## a-InGaZnO4 (cooling rate 3 K/ps), Ga atom (bonded to 4 O; 2.75 Å from the defect) at interstitial H (charge -1; as H on metal; nearest metals Zn at 1.8 Å, In at 2.0 Å, In at 2.4 Å, Ga at 2.7 Å and Ga at 2.7 Å)
r²SCAN results
remark: such values missed their lab check; a learned potential made the glass; usually not the lowest form at this charge
C_Q(⁷¹Ga): 19.0 MHz
η (EFG): 0.30

## amorphous In-Ga oxide (In:Ga = 1:5), Ga atom (neighbours O at 1.82, 1.83, 1.85 and 1.92 Å; nearest metal Ga at 2.80 Å; 2.62 Å from the defect) at interstitial H (charge +1; as a hydroxyl; nearest metals Ga at 2.4 Å, Ga at 2.6 Å, In at 2.7 Å, Ga at 2.9 Å and Ga at 3.6 Å)
HSE06 on r2SCAN geometries results
remark: such values missed their lab check; a learned potential made the glass
C_Q(⁷¹Ga): 20.8 MHz
η (EFG): 0.44

## amorphous Ga2O3 (a-Ga2O3), Ga atom (bonded to 4 O; 3.86 Å from the defect) at an O vacancy holding one H (charge +1; as H on metal; the missing O was bonded to 3 Ga; nearest metals Ga at 1.8 Å, Ga at 2.0 Å, Ga at 2.3 Å, Ga at 3.1 Å and Ga at 3.2 Å)
r²SCAN results
remark: such values missed their lab check; a learned potential made the glass
C_Q(⁷¹Ga): 6.1 MHz
η (EFG): 0.48

## amorphous phase of In-Ga-Zn-O with 1:1:2 cation stoichiometry, Ga atom (bonded to 5 O at 1.84 to 2.14 Å), defect-free, melt-quenched sample 3
r²SCAN results
remark: such values missed their lab check; a learned potential made the glass
C_Q(⁷¹Ga): -16.0 MHz
η (EFG): 0.72